Simulation summary

According to r2SCAN, against HSE06's band edges, interstitial Na in clinoenstatite (MgSiO3) (P21/c) has a donor transition level below the conduction band minimum of 1.36 eV and a depth of the defect's deepest level from the nearer band edge of 1.36 eV.
At the r2SCAN, against HSE06's band edges level, a Cu interstitial defect in pyrochlore calcium pyrotantalate shows a donor transition level below the conduction band minimum of 0.31 eV and a depth of the defect's deepest level from the nearer band edge of 0.79 eV.
According to r2SCAN, against HSE06's band edges, a Sb-on-Sn substitution in orthorhombic O20Sn3Ti7 (Cmmm) has a donor transition level below the conduction band minimum of 0.27 eV, an acceptor transition level relative to the valence band maximum of 3.03 eV and a depth of the defect's deepest level from the nearer band edge of 0.27 eV.
According to r2SCAN+rVV10, against HSE06's band edges, a P interstitial defect in trigonal InSiTe3 (P-31m) has a donor transition level below the conduction band minimum of 0.16 eV, an acceptor transition level relative to the valence band maximum of 0.82 eV and a depth of the defect's deepest level from the nearer band edge of 0.20 eV.
According to r2SCAN, against HSE06's band edges, a Pd interstitial defect in ferroelectric orthorhombic hafnium(IV) oxide has a donor transition level below the conduction band minimum of 3.30 eV, an acceptor transition level relative to the valence band maximum of 4.74 eV and a depth of the defect's deepest level from the nearer band edge of 2.78 eV.
At the r2SCAN, against HSE06's band edges level, a Sc-on-Ti substitution in pre-perovskite lead(II) titanate (I4/m) shows a donor transition level below the conduction band minimum of 2.80 eV, an acceptor transition level relative to the valence band maximum of 0.73 eV and a depth of the defect's deepest level from the nearer band edge of 0.73 eV.
At the r2SCAN, against HSE06's band edges level, Fe on Sn's site in ZnIn2SnP4 (I-42m) shows a donor transition level below the conduction band minimum of 1.39 eV, an acceptor transition level relative to the valence band maximum of 0.33 eV, a depth of the defect's deepest level from the nearer band edge of 0.33 eV, a peak emission energy E_em of the defect of 1.02 eV and a defect capture barrier E_b (classical) of 2.38 eV.
At the r2SCAN, against HSE06's band edges level, a native Cd interstitial in monoclinic CdCu2GeS3Se (Cm) shows a donor transition level below the conduction band minimum of 0.61 eV and a depth of the defect's deepest level from the nearer band edge of 0.61 eV.
According to r2SCAN+rVV10, against HSE06's band edges, a Ba-on-In substitution in monoclinic As3Ga2In (Cc) has a donor transition level below the conduction band minimum of 0.73 eV, an acceptor transition level relative to the valence band maximum of 0.29 eV and a depth of the defect's deepest level from the nearer band edge of 0.29 eV.
At the a hydrogen-like model (on r2SCAN+rVV10's band mass) level, a Li interstitial defect in tetragonal BeHg4Se5 (I-4) (remark: a hydrogen-like estimate) shows a donor transition level below the conduction band minimum of 0.00 eV and a depth of the defect's deepest level from the nearer band edge of 0.00 eV.
According to r2SCAN, against HSE06's band edges, a Pd interstitial defect in cubic cadmium(II) selenide (F-43m) has a donor transition level below the conduction band minimum of 0.82 eV and a depth of the defect's deepest level from the nearer band edge of 0.67 eV.
At the a hydrogen-like model (on r2SCAN+rVV10's band mass) level, a Mg interstitial defect in trigonal GeInSe3 (P-31m) (remark: a hydrogen-like estimate) shows a donor transition level below the conduction band minimum of 0.01 eV and a depth of the defect's deepest level from the nearer band edge of 0.05 eV.
At the r2SCAN, against HSE06's band edges level, W on V's site in beta-Zn2V2O7 (C2/m) shows a donor transition level below the conduction band minimum of 0.78 eV and a depth of the defect's deepest level from the nearer band edge of 0.78 eV.
At the r2SCAN+rVV10, against HSE06's band edges level, interstitial K in Sn(SCN)F (Pnma) shows a donor transition level below the conduction band minimum of 0.93 eV and a depth of the defect's deepest level from the nearer band edge of 0.93 eV.
At the r2SCAN+rVV10, against HSE06's band edges level, a Ti-on-vanadium substitution in orthorhombic V2O5 (divanadium pentoxide) (Pnma) shows a donor transition level below the conduction band minimum of 1.64 eV, an acceptor transition level relative to the valence band maximum of 1.92 eV and a depth of the defect's deepest level from the nearer band edge of 1.64 eV.
According to r2SCAN, against HSE06's band edges, Te on S's site in rock-salt MgS (Fm-3m) has a donor transition level below the conduction band minimum of 3.04 eV and a depth of the defect's deepest level from the nearer band edge of 0.77 eV.
At the r2SCAN+rVV10, against HSE06's band edges level, a F interstitial defect in monoclinic CdMg2Se3 (Cc) shows a donor transition level below the conduction band minimum of 2.27 eV, an acceptor transition level relative to the valence band maximum of 0.62 eV and a depth of the defect's deepest level from the nearer band edge of 0.62 eV.
At the r2SCAN, against HSE06's band edges level, a Lu-on-Ti substitution in triclinic N2OTi2 (P1) shows a donor transition level below the conduction band minimum of 1.23 eV, an acceptor transition level relative to the valence band maximum of 0.87 eV and a depth of the defect's deepest level from the nearer band edge of 0.87 eV.
According to r2SCAN+rVV10, against HSE06's band edges, a Cl interstitial defect in alacranite (As8S9) (P2/c) has a donor transition level below the conduction band minimum of 1.58 eV, an acceptor transition level relative to the valence band maximum of 0.90 eV and a depth of the defect's deepest level from the nearer band edge of 0.90 eV.
According to r2SCAN, against HSE06's band edges, interstitial Be in AgAsS (Pnma) has a donor transition level below the conduction band minimum of 0.57 eV and a depth of the defect's deepest level from the nearer band edge of 0.03 eV.
According to r2SCAN, against HSE06's band edges, a Cr-on-Ti substitution in monoclinic O7Sc2Ti2 (C2/m) has a donor transition level below the conduction band minimum of 3.23 eV, an acceptor transition level relative to the valence band maximum of 3.85 eV and a depth of the defect's deepest level from the nearer band edge of 2.21 eV.
According to r2SCAN, against HSE06's band edges, a Co-on-Al substitution in orthorhombic AlIn2N3 (Cmc21) has a donor transition level below the conduction band minimum of 0.92 eV and a depth of the defect's deepest level from the nearer band edge of 0.92 eV.
At the r2SCAN, against HSE06's band edges level, a Co interstitial defect in orthorhombic YScO3 (yttrium orthoscandate) (Ibca) shows a donor transition level below the conduction band minimum of 1.56 eV, an acceptor transition level relative to the valence band maximum of 4.82 eV and a depth of the defect's deepest level from the nearer band edge of 2.43 eV.
At the a hydrogen-like model (on r2SCAN's band mass) level, an Al interstitial defect in orthorhombic Bi2O5Zr (Pnma) (remark: a hydrogen-like estimate) shows a donor transition level below the conduction band minimum of 0.00 eV and a depth of the defect's deepest level from the nearer band edge of 0.01 eV.
At the a hydrogen-like model (on r2SCAN+rVV10's band mass) level, a Cu interstitial defect in rhombohedral HgMgTe2 (R3m) (remark: a hydrogen-like estimate) shows a donor transition level below the conduction band minimum of 0.01 eV and a depth of the defect's deepest level from the nearer band edge of 0.01 eV.
According to r2SCAN, against HSE06's band edges, a Rh-on-Ge substitution in chalcopyrite magnesium germanium diphosphide has a donor transition level below the conduction band minimum of 1.29 eV, an acceptor transition level relative to the valence band maximum of 1.31 eV, a depth of the defect's deepest level from the nearer band edge of 0.82 eV, a peak emission energy E_em of the defect of 1.06 eV and a defect capture barrier E_b (classical) of 1.23 eV.
At the r2SCAN, against HSE06's band edges level, a Bi-on-Se substitution in tetragonal Al4C2SSe (I-4) shows a donor transition level below the conduction band minimum of 1.23 eV, an acceptor transition level relative to the valence band maximum of 1.59 eV, a depth of the defect's deepest level from the nearer band edge of 1.06 eV, a peak emission energy E_em of the defect of 1.27 eV and a defect capture barrier E_b (classical) of 1.24 eV.
According to r2SCAN, against HSE06's band edges, a Li interstitial defect in monoclinic Mg2O4Zr (C2/m) has a donor transition level below the conduction band minimum of 1.07 eV and a depth of the defect's deepest level from the nearer band edge of 1.07 eV.
At the r2SCAN+rVV10, against HSE06's band edges level, As on Te's site in Mg2TeSe (R3m) shows a donor transition level below the conduction band minimum of 2.44 eV, an acceptor transition level relative to the valence band maximum of 0.90 eV, a depth of the defect's deepest level from the nearer band edge of 0.90 eV, a peak emission energy E_em of the defect of 1.31 eV and a defect capture barrier E_b (classical) of 1.04 eV.
According to r2SCAN, against HSE06's band edges, a N interstitial defect in orthorhombic La2O5Sr2 (Cmce) has a donor transition level below the conduction band minimum of 3.14 eV, an acceptor transition level relative to the valence band maximum of 2.15 eV and a depth of the defect's deepest level from the nearer band edge of 2.15 eV.
According to r2SCAN, against HSE06's band edges, a Na interstitial defect in tetragonal AlCu2GaS4 (I-4) has a donor transition level below the conduction band minimum of 0.61 eV, an acceptor transition level relative to the valence band maximum of 2.01 eV and a depth of the defect's deepest level from the nearer band edge of 0.61 eV.
At the r2SCAN, against HSE06's band edges level, a Na interstitial defect in danburite (B2CaO8Si2) shows a donor transition level below the conduction band minimum of 1.47 eV, an acceptor transition level relative to the valence band maximum of 6.20 eV and a depth of the defect's deepest level from the nearer band edge of 1.47 eV.